Computed values

Ba6 S3 Se2 Te1 in C2/m, monoclinic; r²SCAN+rVV10; occupation n_5p per Ba atom: 6.0; centroid of the occupied Ba 5p PDOS (E_VBM = 0): -12.16 eV; occupation n_5s per Te atom: 1.8; centroid of the occupied Te 5s PDOS (E_VBM = 0): -9.04 eV; occupation n_5p per Te atom: 5.4; centroid of the occupied Te 5p PDOS (E_VBM = 0): -0.76 eV
Mn2 O8 Ra3 in R3̄m, rhombohedral; r²SCAN+U; occupation n_3d per Mn atom: 4.8; centroid of the occupied Mn 3d PDOS (E_VBM = 0): -4.24 eV; occupation n_2p per O atom: 5.0; centroid of the occupied O 2p PDOS (E_VBM = 0): -2.83 eV